First-principles data

* orthorhombic ordered W0.5Mo0.5 (space group Cmmm, No. 65), (010)-oriented surface, slab thickness = 9.0 Å: r2SCAN (remark: doubtful: it includes the strain energy of another functional's geometry) surface energy 3.25 J/m2
* cubic Ag2O, (111)-oriented surface, slab thickness = 10.7 Å: SevenNet-0 (machine-learned potential) surface energy 0.46 J/m2
* hexagonal BiNa3 (space group P63/mmc, No. 194), (10-10)-oriented surface, slab thickness = 14.0 Å: PBEsol surface energy 0.63 J/m2
* orthorhombic PtMo (space group Pmma, No. 51), (001)-oriented surface, slab thickness = 19.6 Å: MACE-MPA-0 (machine-learned potential) surface energy 2.23 J/m2
* orthorhombic PtHfSi2 (space group Pmn21, No. 31), (100)-oriented surface, slab thickness = 4.1 Å: PET-OMAD-S (machine-learned potential) surface energy 1.38 J/m2
* orthorhombic ordered Hf0.5Ti0.5Si2 (space group Amm2, No. 38), (010)-oriented surface, slab thickness = 5.4 Å: r2SCAN (remark: doubtful: it includes the strain energy of another functional's geometry) surface energy 2.17 J/m2
* B1 ZrN, (001)-oriented surface, slab thickness = 13.7 Å: PBEsol surface energy 1.60 J/m2
* zeta-Nb4C3, (11-20)-oriented surface, slab thickness = 6.2 Å: PET-OMAD-S (machine-learned potential) (remark: doubtful: the cell isn't fully relaxed) surface energy 3.16 J/m2
* MgZnO2 (space group R-3m), (11-20) surface, 6.0 Å film: PBEsol surface energy 1.83 J/m2
* tetragonal ordered Hf0.5Zr0.5O2 (space group I41/a, No. 88), (110)-oriented surface, slab thickness = 5.4 Å: PBEsol surface energy 1.77 J/m2
* trigonal Cu2Co (space group P-3m1, No. 164), (0001)-oriented surface, slab thickness = 12.7 Å: WC (remark: doubtful: it includes the strain energy of another functional's geometry) surface energy 1.72 J/m2
* rock-salt ZnO (space group Fm-3m, No. 225), (110)-oriented surface, slab thickness = 4.6 Å: rigid-ion Morse (force field) surface energy 1.98 J/m2
* cubic Sn (space group Fm-3m, No. 225), (111)-oriented surface, slab thickness = 5.6 Å: r2SCAN surface energy 0.19 J/m2 [lab value: Sn (I41/amd): mean surface energy 0.68 J/m² (at the melting point)]
* tetragonal CaSrPCl (space group P4/mmm, No. 123), (110)-oriented surface, slab thickness = 9.1 Å: revPBE+D3(BJ) (remark: doubtful: it includes the strain energy of another functional's geometry) surface energy 0.55 J/m2
* Ni2CuAl3 (space group Cmmm), (010) surface, 18.4 Å film: EAM (force field) surface energy 1.18 J/m2
* tetragonal ordered Mg0.5Cd0.5Se (space group I-42d, No. 122), (110)-oriented surface, slab thickness = 12.7 Å: r2SCAN (remark: doubtful: it includes the strain energy of another functional's geometry) surface energy 0.45 J/m2
* corundum-type Ti2O3 (space group R-3c), (10-11) surface, 8.3 Å film: PBE+U (remark: doubtful: it includes the strain energy of another functional's geometry) surface energy 1.58 J/m2
* tetragonal GeS2 (space group I-42d, No. 122), (110)-oriented surface, slab thickness = 11.8 Å: PBEsol surface energy 0.60 J/m2
* rock-salt InAs, (001)-oriented surface, slab thickness = 16.9 Å: PBE+D3(BJ) (remark: doubtful: it includes the strain energy of another functional's geometry) surface energy 0.62 J/m2 [lab value: InAs (F-43m): surface energy 0.43 J/m² (single crystal, (110) face, indentation)]
* chalcopyrite SnMgAs2, (110)-oriented surface, slab thickness = 4.3 Å: PET-OMat-S (machine-learned potential) surface energy 0.46 J/m2
* hexagonal close-packed Pd, (10-10)-oriented surface, slab thickness = 7.1 Å: LDA (remark: doubtful: it includes the strain energy of another functional's geometry) surface energy 1.85 J/m2 [lab value: Pd (fcc, Fm-3m): mean surface energy 2.1 J/m²]
* Al5P2As3 (space group I-4m2), (100) surface, 5.9 Å film: r2SCAN surface energy 0.99 J/m2
* rock-salt YbS (space group Fm-3m), (001) surface, 8.5 Å film: PBE surface energy 0.55 J/m2
* Ni2B (space group I4/mcm), (100) surface, 9.8 Å film: PET-OMat-S (machine-learned potential) surface energy 2.69 J/m2